DFT results

At the RPBE//rev-vdW-DF2 level, CH₃O/Mo₃Si(110) adlayer system with Si termination (1.35 nm² cell) (remark: not checked against measurements) shows a mean formation energy per adsorbate (0.7 per nm², against CH4(g), H2O(g) and H2(g)) of 0.79 eV, a mean formation energy per adsorbate (3.0 per nm², against CH4(g), H2O(g) and H2(g)) of 0.91 eV, a mean formation energy per adsorbate (5.9 per nm², against CH4(g), H2O(g) and H2(g)) of 0.98 eV, a mean formation energy per adsorbate (7.4 per nm², against CH4(g), H2O(g) and H2(g)) of 1.01 eV, a mean formation energy per adsorbate (8.9 per nm², against CH4(g), H2O(g) and H2(g)) of 1.24 eV and a mean formation energy per adsorbate (9.6 per nm², against CH4(g), H2O(g) and H2(g)) of 1.41 eV.

According to optB88-vdW//rev-vdW-DF2, the molybdenum (111) surface with adsorbed (CH₃)₃CN (1.2 nm² cell) (remark: not checked against measurements; a forced packing, past saturation) has a mean formation energy per adsorbate (5.0 per nm², against CH4(g), NH3(g) and H2(g)) of 2.66 eV.

At the RPBE//rev-vdW-DF2 level, an atomic O adlayer on the Sc/Si-terminated ScSi(010) surface (c < a < b) (1.16 nm² cell) (remark: not checked against measurements; lies above a mixture of thinner and denser layers in rev-vdW-DF2; the program warned about an electronic state) shows a mean formation energy per adsorbate (5.2 per nm², against O2(g)) of -3.67 eV and a mean formation energy per adsorbate (6.9 per nm², against O2(g)) of -3.71 eV.

At the r2SCAN+rVV10//rev-vdW-DF2 level, an adlayer of dmpd on Ru(10-11) (1.59 nm² cell, dmpd: 2,4-dimethylpentadienyl) (remark: not checked against measurements) shows a mean formation energy per adsorbate (0.6 per nm², against CH4(g) and H2(g)) of 4.02 eV, a mean formation energy per adsorbate (1.3 per nm², against CH4(g) and H2(g)) of 4.11 eV, a mean formation energy per adsorbate (1.9 per nm², against CH4(g) and H2(g)) of 4.30 eV and a mean formation energy per adsorbate (2.5 per nm², against CH4(g) and H2(g)) of 4.63 eV.

At the r2SCAN+rVV10//rev-vdW-DF2 level, layer of N adatoms on the (110) surface of CoSi₂ with mixed Co-Si termination (1.21 nm² cell) (remark: not checked against measurements; lies above a mixture of thinner and denser layers in rev-vdW-DF2; may be too high, as it was run without spin) shows a mean formation energy per adsorbate (2.5 per nm², against N2(g)) of -0.60 eV.

At the r2SCAN+rVV10//rev-vdW-DF2 level, an adsorbed layer of titanium atoms on the Si termination of C49-TiSi₂(021) (lattice constants a < c < b) (1.36 nm² cell) (remark: not checked against measurements; lies above a mixture of thinner and denser layers in rev-vdW-DF2; may include the slab's own magnetism; the program warned about an electronic state) shows a mean formation energy per adsorbate (11.1 per nm², against Ti(s)) of -0.15 eV and a mean formation energy per adsorbate (12.5 per nm², against Ti(s)) of -0.10 eV.

According to r2SCAN+rVV10//rev-vdW-DF2, an adlayer of iPr-amd on Co(0001) (1.33 nm² cell, iPr-amd: N,N'-diisopropylacetamidinate) (remark: not checked against measurements; its magnetic state may differ from rev-vdW-DF2's) has a mean formation energy per adsorbate (1.5 per nm², against CH4(g), NH3(g) and H2(g)) of 6.14 eV and a mean formation energy per adsorbate (2.3 per nm², against CH4(g), NH3(g) and H2(g)) of 6.89 eV.

At the rev-vdW-DF2 level, CH₃O adlayer on the Ru/Si-terminated RuSi(110) surface (CsCl structure) (0.97 nm² cell) (remark: not checked against measurements; the surface itself rearranges) shows a mean formation energy per adsorbate (9.3 per nm², against CH4(g), H2O(g) and H2(g)) of 0.76 eV.

According to rev-vdW-DF2, the rhodium (111) surface with adsorbed NH₂ (1.01 nm² cell) (remark: lies above a mixture of thinner and denser layers in rev-vdW-DF2) has a mean formation energy per adsorbate (9.9 per nm², against NH3(g) and H2(g)) of -0.04 eV.

According to RPBE//rev-vdW-DF2, an adlayer of CoCp on Co/Si-terminated CoSi(100) (1.17 nm² cell) (remark: not checked against measurements) has a mean formation energy per adsorbate (0.9 per nm², against Co(s), CH4(g) and H2(g)) of 5.66 eV, a mean formation energy per adsorbate (1.7 per nm², against Co(s), CH4(g) and H2(g)) of 5.73 eV, a mean formation energy per adsorbate (2.6 per nm², against Co(s), CH4(g) and H2(g)) of 6.03 eV and a mean formation energy per adsorbate (4.3 per nm², against Co(s), CH4(g) and H2(g)) of 7.09 eV.

At the optB88-vdW//rev-vdW-DF2 level, Al(CH₃)* on Al-terminated θ-CuAl₂(001) (1.46 nm² cell) (remark: not checked against measurements; at best metastable in rev-vdW-DF2) shows a mean formation energy per adsorbate (10.9 per nm², against Al(s), CH4(g) and H2(g)) of 0.53 eV.

According to RPBE//rev-vdW-DF2, an adlayer of acac on Ni/Si-terminated NiSi(111) (1.54 nm² cell, acac: acetylacetonate) (remark: not checked against measurements; a forced packing, past saturation) has a mean formation energy per adsorbate (3.2 per nm², against CH4(g), H2O(g) and H2(g)) of 6.29 eV.

At the RPBE//rev-vdW-DF2 level, an adlayer of C2H5 on Al/Rh-terminated RhAl(110) (1.01 nm² cell) (remark: not checked against measurements; a forced packing, past saturation) shows a mean formation energy per adsorbate (9.9 per nm², against CH4(g) and H2(g)) of 3.39 eV.

At the RPBE//rev-vdW-DF2 level, the iridium (211) surface with adsorbed SiF (1.09 nm² cell) (remark: at best metastable in rev-vdW-DF2; a forced packing, past saturation) shows a mean formation energy per adsorbate (12.8 per nm², against HF(g), SiH4(g) and H2(g)) of -1.93 eV.

At the RPBE//rev-vdW-DF2 level, NH/NiSi₂(111) adlayer system with Si termination (1.15 nm² cell) (remark: not checked against measurements; the surface itself rearranges; lies above a mixture of thinner and denser layers in rev-vdW-DF2) shows a mean formation energy per adsorbate (5.2 per nm², against NH3(g) and H2(g)) of 0.54 eV and a mean formation energy per adsorbate (7.8 per nm², against NH3(g) and H2(g)) of 0.52 eV.

At the rev-vdW-DF2 level, OH adsorbed on Al/Ni-terminated NiAl(110) (0.94 nm² cell) (remark: not checked against measurements; lies above a mixture of thinner and denser layers in rev-vdW-DF2) shows a mean formation energy per adsorbate (4.3 per nm², against H2O(g) and H2(g)) of -0.85 eV, a mean formation energy per adsorbate (6.4 per nm², against H2O(g) and H2(g)) of -0.84 eV and a mean formation energy per adsorbate (8.5 per nm², against H2O(g) and H2(g)) of -0.86 eV.